| crystal | system | method | remark | Arrhenius activation energy of molecular desorption at 400 °C [eV] | log10(A_des / s⁻¹) for molecular desorption at 400 °C | log10 k_des (k_des in s⁻¹) for desorption of the intact molecule at 250 °C | log10 k_des (k_des in s⁻¹) for desorption of the intact molecule at 400 °C | log10 k_des (k_des in s⁻¹) for desorption of the intact molecule at 550 °C |
|---|---|---|---|---|---|---|---|---|
| a-SiO2 with a surface OH coverage of 4.1 per nm² | MoCl5 adsorbed on a full inhibitor layer of (tert-butyl)(dimethylamino)dimethylsilane (bound by SiMe2(tBu)(NMe2) + H* → SiC6H15* + C2H7N; 2.1 per nm²), in-plane cell area 1.45 nm² | transition-state theory on r²SCAN+rVV10 | not checked against measurements; one patch of a glass that a learned potential made; the slab has a lower form; with estimated vibrations | 0.56 | 16.5 | 11.1 | 12.3 | 13.1 |